First-principles data

[optB86b-vdW] single-layer MoSe2 capped with one H-MoSTe layer (S-Mo-Te, Te outermost) in AbA-CaC stacking order, site letters run upward, cations lowercase and anions uppercase, layers constrained to equal in-plane lattice constants (remark: not checked against measurements): electrostatic potential offset between vacuum plateaus (top minus bottom) = 1436.1 mV, interlayer shear mode frequency in the rigid-layer approximation = 16.8 cm⁻¹, layer-breathing phonon frequency with the layers treated as rigid = 30.1 cm⁻¹
[HSE06-D3(BJ) on r²SCAN+rVV10 geometries] 5-layer stack of BN in Ab Bc Ab Ba Cb stacking, site order: bottom to top, uppercase = anion (remark: not checked against measurements): electrostatic potential offset between vacuum plateaus (top minus bottom) = -118.9 mV, out-of-plane 2D polarisation (positive upwards) = -1.053 pC/m
[rev-vdW-DF2] antiparallel bilayer of PtS2 on H-MoTe2 in AbA CbA stacking, site letters run upward, cations lowercase and anions uppercase, layers constrained to equal in-plane lattice constants (remark: not checked against measurements): electrostatic potential offset between vacuum plateaus (top minus bottom) = -407.8 mV, interlayer shear mode frequency in the rigid-layer approximation = 17.9 cm⁻¹, layer-breathing phonon frequency with the layers treated as rigid = 24.0 cm⁻¹
[rev-vdW-DF2] antiparallel bilayer of HfS2 on H-MoTe2 in AbA CbA stacking, site letters run upward, cations lowercase and anions uppercase, layers constrained to equal in-plane lattice constants (remark: not checked against measurements; rough, as the gap is nearly or fully closed): electrostatic potential offset between vacuum plateaus (top minus bottom) = -313.9 mV, interlayer shear mode frequency in the rigid-layer approximation = 16.1 cm⁻¹, layer-breathing phonon frequency with the layers treated as rigid = 29.0 cm⁻¹
[HSE06-D3(BJ) on r²SCAN+rVV10 geometries] a bilayer of α-In2Se3 (fourfold side down) on α-In2Se3 (fourfold side up) in AcBbA BcCaB stacking, at -4% biaxial strain, sites lettered from the bottom, anions in capitals (remark: not checked against measurements; a layer's own planes slip at some shifts, so it may keep its form only by symmetry): electrostatic potential offset between vacuum plateaus (top minus bottom) = -8.1 mV
[HSE06-D3(BJ) on r²SCAN+rVV10 geometries] a 4-layer stack of WS2 in AbA BcB CbC BcB stacking, sites lettered from the bottom, anions in capitals (remark: not checked against measurements): electrostatic potential offset between vacuum plateaus (top minus bottom) = -48.6 mV, out-of-plane 2D polarisation (positive upwards) = -0.430 pC/m
[optB86b-vdW] bilayer of α-In2Se3-type Ga2Se3 (fourfold side down) midway between AbBcA BaAcB and AbBcA CbBaC stacking, site order: bottom to top, uppercase = anion (remark: not checked against measurements; rough, as the gap is nearly or fully closed): electrostatic potential offset between vacuum plateaus (top minus bottom) = -2014.1 mV
[HSE06-D3(BJ) on r²SCAN+rVV10 geometries] 1L WSSe (Se-W-S, Se side down) on 1L MoSe2 in the AbA CbC configuration, site letters run upward, cations lowercase and anions uppercase, layers constrained to equal in-plane lattice constants (remark: not checked against measurements): electrostatic potential offset between vacuum plateaus (top minus bottom) = -705.1 mV
[HSE06-D3(BJ) on r²SCAN+rVV10 geometries] antiparallel-stacked heterobilayer of SnS2 atop GaS with the stacking sequence AbbA BaC, site letters run upward, cations lowercase and anions uppercase, layers constrained to equal in-plane lattice constants (remark: not checked against measurements): electrostatic potential offset between vacuum plateaus (top minus bottom) = -13.0 mV
[rev-vdW-DF2] a parallel bilayer of WSe2 in AbA BcB stacking, under a vertical pressure of 4 GPa, sites lettered from the bottom, anions in capitals (remark: not checked against measurements): electrostatic potential offset between vacuum plateaus (top minus bottom) = -99.0 mV, interlayer shear mode frequency in the rigid-layer approximation = 23.4 cm⁻¹, layer-breathing phonon frequency with the layers treated as rigid = 41.1 cm⁻¹, energy separation of the two uppermost valence bands at the K point = 120 meV, electrostatic potential offset Δφ of the upper layer relative to the lower (averaged over atomic positions) = -95.7 mV
[rev-vdW-DF2] bilayer of H-MoSTe (S-Mo-Te from the bottom) on WSe2 midway between AbA BcB and AbA CaC stacking, site letters run upward, cations lowercase and anions uppercase, layers constrained to equal in-plane lattice constants (remark: not checked against measurements): electrostatic potential offset between vacuum plateaus (top minus bottom) = 1332.5 mV
[HSE06-D3(BJ) on r²SCAN+rVV10 geometries] a parallel bilayer of SnS2 on H-MoTe2 in AbA BcA stacking, sites lettered from the bottom, anions in capitals, strained to a common lattice (remark: not checked against measurements): electrostatic potential offset between vacuum plateaus (top minus bottom) = -112.5 mV
[HSE06-D3(BJ) on r²SCAN+rVV10 geometries] 6-layer stack of H-MoTe2 in AbA BcB CaC AbA BcB CaC stacking, site order: bottom to top, uppercase = anion (remark: not checked against measurements): electrostatic potential offset between vacuum plateaus (top minus bottom) = -264.6 mV, out-of-plane 2D polarisation (positive upwards) = -2.343 pC/m
[r²SCAN+rVV10] AbC/AcB structure of antiparallel (AP) bilayer PtSe2, site order: bottom to top, uppercase = anion (remark: not checked against measurements): electrostatic potential offset between vacuum plateaus (top minus bottom) = 80.6 mV, electrostatic potential offset Δφ of the upper layer relative to the lower (averaged over atomic positions) = 71.4 mV, interlayer electron transfer (bottom to top) = -2.80 ×10¹² cm⁻²
[HSE06-D3(BJ) on r²SCAN+rVV10 geometries] an antiparallel bilayer of SnSe2 on ZrSe2 in AbC BaC stacking, sites lettered from the bottom, anions in capitals, strained to a common lattice (remark: not checked against measurements): electrostatic potential offset between vacuum plateaus (top minus bottom) = -47.3 mV
[optB86b-vdW] parallel-stacked MoSe2-on-WSe2 heterobilayer in the AbA CaC configuration, site letters run upward, cations lowercase and anions uppercase, layers constrained to equal in-plane lattice constants (remark: not checked against measurements): electrostatic potential offset between vacuum plateaus (top minus bottom) = 11.0 mV, interlayer shear mode frequency in the rigid-layer approximation = 16.0 cm⁻¹, layer-breathing phonon frequency with the layers treated as rigid = 27.1 cm⁻¹
[HSE06-D3(BJ) on r²SCAN+rVV10 geometries] 5-layer MoS2 with AbA CaC AcA CaC AbA stacking, site order: bottom to top, uppercase = anion (remark: not checked against measurements): electrostatic potential offset between vacuum plateaus (top minus bottom) = 0.0 mV, out-of-plane 2D polarisation (positive upwards) = 0.000 pC/m
[optB86b-vdW] bilayer 3R-MoSe2 with stacking sequence AbA-BcB from bottom to top, under +4% biaxial strain, stacking listed bottom to top, anions in uppercase (remark: not checked against measurements): electrostatic potential offset between vacuum plateaus (top minus bottom) = -66.2 mV, interlayer shear mode frequency in the rigid-layer approximation = 18.6 cm⁻¹, layer-breathing phonon frequency with the layers treated as rigid = 30.3 cm⁻¹, energy separation of the two uppermost valence bands at the K point = 72 meV, electrostatic potential offset Δφ of the upper layer relative to the lower (averaged over atomic positions) = -64.4 mV
[optB86b-vdW] bilayer of MoSSe (S-Mo-Se from the bottom) in AbA CaC stacking, site order: bottom to top, uppercase = anion (remark: not checked against measurements): electrostatic potential offset between vacuum plateaus (top minus bottom) = 1446.0 mV, interlayer shear mode frequency in the rigid-layer approximation = 17.9 cm⁻¹, layer-breathing phonon frequency with the layers treated as rigid = 31.9 cm⁻¹
[HSE06-D3(BJ) on r²SCAN+rVV10 geometries] AbC/AcB structure of antiparallel (AP) bilayer ZrSe2, under -2% biaxial strain, stacking listed bottom to top, anions in uppercase (remark: not checked against measurements): electrostatic potential offset between vacuum plateaus (top minus bottom) = 68.9 mV
[optB86b-vdW] AbC/AcB structure of antiparallel (AP) bilayer HfS2, under a normal load of 4 GPa, stacking sequence read from the bottom, uppercase = anion (remark: not checked against measurements): electrostatic potential offset between vacuum plateaus (top minus bottom) = 42.7 mV, interlayer shear mode frequency in the rigid-layer approximation = 22.2 cm⁻¹, layer-breathing phonon frequency with the layers treated as rigid = 52.1 cm⁻¹, electrostatic potential offset Δφ of the upper layer relative to the lower (averaged over atomic positions) = 29.4 mV
[optB86b-vdW] a parallel bilayer of SnSe2 on GaSe in AbbA CaB stacking, sites lettered from the bottom, anions in capitals, strained to a common lattice (remark: not checked against measurements): electrostatic potential offset between vacuum plateaus (top minus bottom) = -22.1 mV, interlayer shear mode frequency in the rigid-layer approximation = 13.6 cm⁻¹, layer-breathing phonon frequency with the layers treated as rigid = 24.7 cm⁻¹
[HSE06-D3(BJ) on r²SCAN+rVV10 geometries] bilayer of GaSe-type In2SSe (Se-In-In-S from the bottom) on InSe in AbbA CbbC stacking, site letters run upward, cations lowercase and anions uppercase, layers constrained to equal in-plane lattice constants (remark: not checked against measurements): electrostatic potential offset between vacuum plateaus (top minus bottom) = -182.1 mV
[rev-vdW-DF2] a bilayer of WSSe (Se-W-S from the bottom) on WSe2 in AbA AcA stacking, sites lettered from the bottom, anions in capitals, strained to a common lattice (remark: not checked against measurements): electrostatic potential offset between vacuum plateaus (top minus bottom) = -709.3 mV